Simulation summary

Stillinger-Weber (force field) predicts that Zn2Cd3S2Te3 [Imm2] has a polycrystalline shear wave velocity of 2.209 km s⁻¹ and a θD from elastic constants of 242.2 K. N12-SX predicts that CdZnIn₄O₈ [R3m] has a computed energy gap of 2.1 eV. MACE-MPA-0 (machine-learned potential) gives NaMnSb [P4/nmm] (-1.5% uniaxial strain along [100]) a frequency of the highest optical mode at Γ in the computed cell of 182.9 1/cm, an E_strained − E_unstrained of 0.697 meV atom⁻¹ and a σ (uniaxial, tension positive) of -0.560 GPa. PBEsol gives Ta4Cu3AgAl4 [P2/m] a V/N of 15 Å³/atom. HSE06 gives TiRh₅ [Cmmm] a lowest optical phonon frequency at Γ (imaginary shown as negative) of 132.3 1/cm. r2SCAN+D3(BJ) gives Ca₃Mg [P6̄m2] a formation energy of 0.1 eV per atom. HSE06 predicts that YZrGe [P4/nmm] has a stiffness matrix element C33 of 181.1 GPa, a stiffness matrix element C44 of 58.50 GPa, a Poisson's ratio νH in the Hill approximation of 0.249, a speed of sound (longitudinal, polycrystalline) of 5.135 km s⁻¹, a polycrystalline shear wave velocity of 2.966 km s⁻¹ and a θD from elastic constants of 343.8 K. GW (G0W0@HSE06) gives ordered Sc₀.₂₅Al₀.₇₅N [Amm2] a computed minimum direct band gap of 4.932 eV. PET-OMat-S+D3(BJ) (machine-learned potential) predicts that Bi₃SbSe₂Te₄ [R3m] (uniaxial strain ∥ [11̄00]: -0.75%) has an E_strained − E_unstrained of 0.214 meV atom⁻¹ and a σ (uniaxial, tension positive) of -0.284 GPa. r2SCAN gives Ra₂ZrSnO₆ [Fm3̄m] ((001) in-plane biaxial strain of +1%) an E_strained − E_unstrained of 2.828 meV atom⁻¹ and an average in-plane stress (tensile positive) of 2.960 GPa. PET-OMat-S (machine-learned potential) gives Ba2CoSi [R3m] (remark: without LO-TO splitting) a maximum zone-center phonon frequency (no LO-TO splitting) of 285 1/cm. PET-OMat-S (machine-learned potential) predicts that InGaZnO4 [R3m] (-1.5% uniaxial strain along [1-100]) has an E_strained − E_unstrained of 1.318 meV atom⁻¹ and a σ (uniaxial, tension positive) of -2.269 GPa. revTPSS predicts that ordered GaSe₀.₇₅S₀.₂₅ [P6₃mc] ((0001) in-plane biaxial strain of -1.2%) has a computed minimum direct band gap of 1.571 eV. r2SCAN+rVV10 gives SnTi₂Te₆ [C2/m] a lowest optical phonon frequency at Γ (imaginary shown as negative) of 39.77 1/cm. WC gives Li2PtSb [F-43m] a formation energy of -0.7 eV per atom. MACE-MPA-0 (machine-learned potential) gives Mg₂Zn₃S₂Te₃ [Imm2] a θD from elastic constants of 231.9 K.